transition-state theory on optB88-vdW//r2SCAN+rVV10 gives the reaction O-[C3H9Si]* + Hf(OiPr)4 → O-Hf(OiPr)3* + [C3H9Si]OiPr (Hf(OiPr)4 = tetraisopropoxohafnium) at a full inhibitor layer of (dimethylamino)trimethylsilane (bound by SiMe3(NMe2) + H* → SiC3H9* + C2H7N; 2.5 per nm²), less one molecule per cell, on amorphous HfO2 with 6.7 OH/nm² (1.19 nm² supercell, gas pressure 10 Pa) (remark: not checked against measurements; an upper limit; one patch of a glass that a learned potential made; with estimated vibrations) a decadic logarithm of the rate constant for release of the gaseous product from the surface in s⁻¹ at 250 °C of 11.9 and a log10 of the reactive sticking coefficient at 250 °C of 0.0.
transition-state theory on rev-vdW-DF2//r2SCAN+rVV10 predicts that the reaction [C6H5O]* + Ru(tmm)(CO)3 → [C6H5O]Ru(tmm)(CO)2* + CO (Ru(tmm)(CO)3 = tricarbonyl(trimethylenemethane)ruthenium) at a full inhibitor layer of phenol (bound by phenol → C6H5O* + ½ H2; 5.6 per nm²), less one molecule per cell, on clean TiN(100) (1.78 nm² supercell, gas pressure 10 Pa) (remark: not checked against measurements; from a constrained structure, not a true saddle; with estimated vibrations) has a log10 of the first-order rate constant for reaction of the adsorbed species, in s⁻¹, at 250 °C of -61.1.
transition-state theory on rev-vdW-DF2//r2SCAN+rVV10 predicts that the reaction N-H* + MoCp2H2 → N-MoH2(C5H5)* + CpH (MoCp2H2 = bis(cyclopentadienyl)dihydridomolybdenum) at a full inhibitor layer of acetic acid (bound by AcOH + NH2* → C2H3O2* + NH3; 4.3 per nm²), less one molecule per cell, on a-Si3N4 surface bearing 4.3 NH2 groups and 4.3 NH groups per nm² (1.16 nm² supercell, gas pressure 10 Pa) (remark: not checked against measurements; its edge-sharing tetrahedra may be unusually reactive; one patch of a glass that a learned potential made; the slab has a lower form; with estimated vibrations) has a lg(r_net / s⁻¹) per site, competing pathways excluded, T = 150 °C of -33.5, a lg(r_net / s⁻¹) per site, competing pathways excluded, T = 250 °C of -27.4 and a lg(r_net / s⁻¹) per site, competing pathways excluded, T = 350 °C of -23.3.
transition-state theory on r2SCAN+rVV10 gives HfCl4 adsorbed on a full inhibitor layer of trimethoxy(propyl)silane (bound by Si(nPr)(OMe)3 → SiC6H15O3* + ½ H2; 1.4 per nm²) on bare Co(0001) (1.47 nm² cell) (remark: not checked against measurements; the inhibitors move aside, over an unknown barrier; with estimated vibrations) an Arrhenius activation energy Ea,des for desorption of the intact molecule, T = 250 °C of 2.23 eV, a lg(A/s⁻¹) for desorption of the undissociated molecule, T = 250 °C of 16.3, a base-10 logarithm of the rate constant for desorption of the intact molecule in s⁻¹ at 150 °C of -10.3, a base-10 logarithm of the rate constant for desorption of the intact molecule in s⁻¹ at 250 °C of -5.2 and a base-10 logarithm of the rate constant for desorption of the intact molecule in s⁻¹ at 350 °C of -1.7.
r2SCAN+rVV10 predicts that HfCl4 adsorbed on a full inhibitor layer of phenylphosphonic acid (bound by PhPO3H2 → PC6H6O3* + ½ H2; 4.7 per nm²), less one molecule per cell, on Cu (111), bare (1.48 nm² of surface per supercell) (remark: not checked against measurements; it binds more strongly between the inhibitors) has a molecular E_ads, negative for exothermic adsorption of -0.62 eV.
transition-state theory on rev-vdW-DF2//r2SCAN+rVV10 predicts that the reaction [C4H9S]* + AlEt3 → Et* + [C4H9S]AlEt2 (AlEt3 = triethylaluminium) at a full inhibitor layer of butanethiol (bound by BuSH → C4H9S* + ½ H2; 6.1 per nm²) on bare W(110) (1.48 nm² cell, gas at 10 Pa) (remark: not checked against measurements; an inhibitor lifts off the surface, over an unknown barrier; from a constrained structure, not a true saddle; the final products' energy is unknown; with estimated vibrations) has a lg(r_net / s⁻¹) per site, competing pathways excluded, T = 150 °C of -50.8, a lg(r_net / s⁻¹) per site, competing pathways excluded, T = 250 °C of -41.7 and a lg(r_net / s⁻¹) per site, competing pathways excluded, T = 350 °C of -35.5.
r2SCAN+rVV10 predicts that the reaction Mo(PhEt)2 → Mo(PhEt)* + PhEt (Mo(PhEt)2 = bis(ethylbenzene)molybdenum) on SiO2 (amorphous, Si-CH3 surface density 4.1/nm²) (1.45 nm² of surface per supercell) (remark: this method missed its lab check on barriers; a higher saddle may lie on the way; a lower path may exist; an unconfirmed saddle; may include the release of crowding strain; one patch of a glass that a learned potential made; the slab may have a lower form) has an activation barrier from the adsorbed state of 1.75 eV and a transition-state energy relative to the separated reactants of 1.04 eV.
transition-state theory on rev-vdW-DF2//r2SCAN+rVV10 gives the reaction Hf(NMe2)4 → C8H23HfN4* + H* (by C-H scission; Hf(NMe2)4 = tetrakis(dimethylamido)hafnium) on clean RuO2(110) (1.18 nm² supercell, gas pressure 10 Pa) (remark: this method missed its lab check on sticking probabilities; its electronic state is in doubt; r2SCAN+rVV10's magnetism here may be an artefact; the product can fall back, so it assumes a further step that takes 1 s; with estimated vibrations) a lg(r_net / s⁻¹) per site, competing pathways excluded, T = 150 °C of 2.9, a lg(r_net / s⁻¹) per site, competing pathways excluded, T = 250 °C of 2.3, a lg(r_net / s⁻¹) per site, competing pathways excluded, T = 350 °C of 1.9 and a lg(r_net / s⁻¹) per site, competing pathways excluded, T = 450 °C of 1.6.